Simulation summary

DFT (r2SCAN) run on SnCd4S2Te3 (R3m) finished: average volume per atom = 32.4 Å^3/atom
DFT (PBEsol) run on O8SnV3 (Immm) finished: calculated E_gap = 0.00 eV
DFT (LDA) run on FeIr3 (P2/m) finished: electronic density of states near the Fermi level (within about 0.4 eV) = 1.066 states/eV per atom, maximum atom-resolved spin moment = 2.602 μ_B
DFT (LDA) run on Al2GaInSSeTe2 (Cm) finished: directional harmonic mean hole mass ⟨1/mh*⟩⁻¹ = 0.370 m_0, formation energy referenced to the Cm phases of In3GaTe2SeS and Al3GaTe2SeS = -9.261 meV per atom